We ran r2SCAN+rVV10 on Si0.5Ge0.5(100)-(2×1) with one H per dimer atom, at an adsorbed HCl amount of 2.4 nm⁻² (1.23 nm² cell) (remark: a rebuilt layer, which a real surface needn't reach; one random arrangement of the alloy) and found that its Bader charge state (average net charge) of newly added Cl attached to 1 Si is -0.77 e and its mean Cl-Si bond length for added chlorine bonded to 1 Si is 2.051 angstrom.
When initially bare NiSi(010), in the setting Pnma, whose b is the shortest axis, after adsorbing 10.6 F per nm² (1.13 nm² cell) is calculated with r2SCAN+rVV10 (remark: a rebuilt layer, which a real surface needn't reach; the starting surface has a lower form), the Bader charge state (average net charge) of newly added F attached to 1 Si is -0.86 e and the mean F-Si bond length for added fluorine bonded to 1 Si is 1.588 angstrom.
We ran r2SCAN+rVV10 on AlN(10-10), with one NH2 on each top Al and one H on each top N, after adsorbing 2.2 HCl per nm² (0.93 nm² cell) and found that its mean Bader charge (added Cl held by hydrogen bonds alone) is -0.77 e.
When initially clean anatase TiO2(101) after substitution of 3.4 O atoms per nm², each by 2 Cl (1.16 nm² cell) is calculated with r2SCAN+rVV10, the Bader charge state (average net charge) of newly added Cl attached to 2 Ti is -0.58 e and the mean Cl-Ti bond length for added chlorine bonded to 2 Ti is 2.433 angstrom.
We ran r2SCAN+rVV10 on a rearranged form of amorphous Al2O3 with F, after replacing 1.8 O per nm² by 2 F each (1.11 nm² cell) (remark: a rebuilt layer, which a real surface needn't reach; one patch of a glass that a learned potential made) and found that its Bader charge state (average net charge) of newly added F attached to 1 Al is -0.89 e and its mean F-Al bond length for added fluorine bonded to 1 Al is 1.670 angstrom.
We ran r2SCAN+rVV10 on RuAl(110) + 16.0 H/nm² (adsorbed on the bare surface) (1.00 nm² cell) (remark: r2SCAN+rVV10's magnetism here may be an artefact) and found that its mean Bader charge (added H bonded to 1 Al and 2 Ru) is -0.42 e, its mean H-Ru bond length (added H bonded to 1 Al and 2 Ru) is 1.835 Å and its mean H-Al bond length (added H bonded to 1 Al and 2 Ru) is 1.932 Å.
When the initially bare amorphous InGaZnO4 surface at hydrogen coverage of 5.2 atoms nm⁻² (1.16 nm² cell) is calculated with r2SCAN+rVV10 (remark: a rebuilt layer, which a real surface needn't reach; one patch of a glass that a learned potential made), the Bader charge state (average net charge) of newly added H attached to 1 O is 0.59 e and the mean H-O bond length for added hydrogen bonded to 1 O is 0.969 angstrom.
We ran r2SCAN+rVV10 on H-terminated Si(100)-(2×1), one H per dimer atom, with 0.8 HF per nm² adsorbed (1.18 nm² cell) (remark: a rebuilt layer, which a real surface needn't reach) and found that its Bader charge state (average net charge) of newly added H attached to 1 Si is -0.67 e and its mean H-Si bond length for added hydrogen bonded to 1 Si is 1.493 angstrom.
When hydroxylated α-quartz SiO2(0001) (9.7 geminal silanols/nm²) after adsorption of 1.4 HCl/nm² (1.44 nm² cell) is calculated with r2SCAN+rVV10, the Bader charge state (average net charge) of newly added H attached to 1 Cl is 0.42 e and the mean H-Cl bond length for added hydrogen bonded to 1 Cl is 1.333 angstrom.
When monoclinic HfO2(-111) bearing 2.3 terminal and 2.3 bridging OH groups per nm², after uptake of 4.6 HCl per nm² (1.31 nm² cell) is calculated with r2SCAN+rVV10, the Bader charge state (average net charge) of newly added H attached to 1 O is 0.64 e and the mean H-O bond length for added hydrogen bonded to 1 O is 0.982 angstrom.
When the (10-10) surface of wurtzite ZnO with 3.0 HBr per nm² adsorbed on the bare surface (1.34 nm² cell) is calculated with r2SCAN+rVV10, the Bader charge state (average net charge) of newly added H attached to 1 O is 0.59 e and the mean H-O bond length for added hydrogen bonded to 1 O is 0.969 angstrom.
When GaN(0001) having three Ga–NH2 and one Ga–NH3 per four top-layer Ga atoms, with 5.7 Ga–NH2 per nm² then converted to Ga–F (1.05 nm² cell) is calculated with r2SCAN+rVV10 (remark: the polar slab has an unscreened field), the Bader charge state (average net charge) of newly added F attached to 1 Ga is -0.78 e and the mean F-Ga bond length for added fluorine bonded to 1 Ga is 1.805 angstrom.
When N adsorbed on clean Cu(100), coverage 15.8 nm⁻² (1.01 nm² cell) is calculated with r2SCAN+rVV10 (remark: a rebuilt layer, which a real surface needn't reach), the mean QTAIM charge of added nitrogen bonded to 5 neighbouring Cu, with at least one such neighbour more than 0.6 Å above it is -1.24 e and the avg. N-Cu bond length (added N bonded to 5 Cu, ≥1 of them over 0.6 Å above it) is 1.891 angstrom.
When HF/β-Si3N4(0001) (adsorbed amount 2.7 nm⁻², surface groups before adsorption: 6.0 F/nm² and 6.0 NH/nm²) (1.50 nm² cell) is calculated with r2SCAN+rVV10 (remark: a rebuilt layer, which a real surface needn't reach), the Bader charge state (average net charge) of newly added H attached to 1 N is 0.49 e and the mean H-N bond length for added hydrogen bonded to 1 N is 1.028 angstrom.
When initially bare Al(110), after adsorbing 13.3 F per nm² (0.90 nm² cell) is calculated with r2SCAN+rVV10 (remark: a rebuilt layer, which a real surface needn't reach), the mean QTAIM charge of added fluorine bonded to 2 neighbouring Al, with at least one such neighbour more than 0.6 Å above it is -0.93 e and the avg. F-Al bond length (added F bonded to 2 Al, ≥1 of them over 0.6 Å above it) is 1.812 angstrom.
We ran r2SCAN+rVV10 on bixbyite-type In2O3(111) with 10.1 HF per nm² adsorbed on the clean surface (1.78 nm² cell) (remark: a rebuilt layer, which a real surface needn't reach) and found that its Bader charge state (average net charge) of newly added H attached to 1 O is 0.64 e and its mean H-O bond length for added hydrogen bonded to 1 O is 0.982 angstrom.
When an initially uncovered monoclinic-phase ZrO2 (-111) facet following adsorption of 5.3 HBr per square nanometre (1.33 nm² cell) is calculated with r2SCAN+rVV10 (remark: a rebuilt layer, which a real surface needn't reach), the Bader charge state (average net charge) of newly added H attached to 1 O is 0.62 e and the mean H-O bond length for added hydrogen bonded to 1 O is 0.981 angstrom.
We ran r2SCAN+rVV10 on N adsorbed on clean Mo(100), coverage 1.3 nm⁻² (0.79 nm² cell) (remark: r2SCAN+rVV10's magnetism here may be an artefact) and found that its Bader charge state (average net charge) of newly added N attached to 5 Mo is -1.43 e and its mean N-Mo bond length for added nitrogen bonded to 5 Mo is 2.148 angstrom.
When Ir(111), with a quarter layer of O in fcc hollows (2×2), after adsorbing 3.9 Cl per nm² (1.02 nm² cell) is calculated with r2SCAN+rVV10, the Bader charge state (average net charge) of newly added Cl attached to 1 Ir is -0.36 e and the mean Cl-Ir bond length for added chlorine bonded to 1 Ir is 2.287 angstrom.
We ran r2SCAN+rVV10 on an initially clean α-MoO3(010) slab in which 5.4 oxygen atoms per nm² have each been exchanged for 2 F (1.29 nm² cell) (remark: a rebuilt layer, which a real surface needn't reach; the slab may be too thin) and found that its Bader charge state (average net charge) of newly added F attached to 1 Mo is -0.62 e and its mean F-Mo bond length for added fluorine bonded to 1 Mo is 1.882 angstrom.
We ran r2SCAN+rVV10 on hydroxylated bixbyite Y2O3(111) [3.1 bridging OH nm⁻², 2.1 OH nm⁻² → Cl] (1.94 nm² cell) and found that its Bader charge state (average net charge) of newly added Cl attached to 3 Y is -0.81 e and its mean Cl-Y bond length for added chlorine bonded to 3 Y is 2.894 angstrom.
We ran r2SCAN+rVV10 on initially bare InP(110), after adsorbing 16.3 Cl per nm² (1.47 nm² cell) (remark: a rebuilt layer, which a real surface needn't reach) and found that its Bader charge state (average net charge) of newly added Cl attached to 1 P is -0.55 e and its mean Cl-P bond length for added chlorine bonded to 1 P is 2.053 angstrom.
We ran r2SCAN+rVV10 on initially bare cubic TaN(100), after adsorbing 10.4 Cl per nm² (0.77 nm² cell) (remark: a rebuilt layer, which a real surface needn't reach; r2SCAN+rVV10's magnetism here may be an artefact; the slab may be too thin; the starting surface has a lower form) and found that its Bader charge state (average net charge) of newly added Cl attached to 1 Ta is -0.54 e and its mean Cl-Ta bond length for added chlorine bonded to 1 Ta is 2.306 angstrom.
When initially bare Pt(111), after adsorbing 30.0 O per nm² (0.80 nm² cell) is calculated with r2SCAN+rVV10 (remark: a rebuilt layer, which a real surface needn't reach; r2SCAN+rVV10's magnetism here may be an artefact), the Bader charge state (average net charge) of newly added O attached to 3 Pt is -0.79 e and the mean O-Pt bond length for added oxygen bonded to 3 Pt is 2.052 angstrom.